Task: estimate the GGA-PBEsol result for a neutral Co$_{\mathrm{Ti}}$ center in TiMoCo$_{6}$ in Pmm2 (32-atom supercell, referenced to the pure elements).
Answer: E$_{f}$ 1.4 eV

Q: What does PET-OMat-S (machine-learned potential) give for a neutral Fe$_{\mathrm{Pd}}$ center (site 2 of 4) in NbFe$_{2}$Pd$_{9}$ in P4/mmm (48-atom supercell, referenced to the pure elements) (remark: not the ground state)?
A: The E$_{f}$ is 0.2 eV.

Task: estimate the GGA-PBEsol result for a neutral V$_{\mathrm{O}}$ center in MgLaNO in Pmc2$_{1}$ (32-atom supercell, referenced to the pure elements).
Answer: E$_{f}$ 5.8 eV

Q: What does r²SCAN give for a neutral Pd$_{\mathrm{Co}}$ center in V$_{6}$CoPd in Pm$\bar{3}$ (32-atom supercell, referenced to the pure elements)?
A: The E$_{f}$ is -0.1 eV.

Q: What does PET-OMAD-S (machine-learned potential) give for a neutral V$_{\mathrm{N}}$ center in Ti$_{6}$N$_{2}$O in P$\bar{3}$1m (27-atom supercell, referenced to the pure elements)?
A: The E$_{f}$ is 4.4 eV.

Q: What does r²SCAN+SOC give for a neutral Xe$_{\mathrm{i}}$ center in W$_{2}$N in P6$_{3}$/mmc (24-atom cell, W-rich growth conditions) (remark: doubtful: it includes the strain energy of another functional's geometry)?
A: The E$_{f}$ is 18.4 eV.

Task: estimate the r²SCAN+rVV10 result for a neutral Al-on-As antisite (site 2 of 4) in Al7P3As4 in R3m (56-atom cell, from the pure elements) (remark: doubtful: it includes the strain energy of another functional's geometry).
Answer: E$_{f}$ 3.9 eV

Task: estimate the HSE result for a neutral Te$_{\mathrm{Ti}}$ center in ZrTiAs$_{2}$Te$_{2}$ in Imm2 (30-atom supercell, referenced to the pure elements) (remark: doubtful: it includes the strain energy of another functional's geometry).
Answer: E$_{f}$ 4.7 eV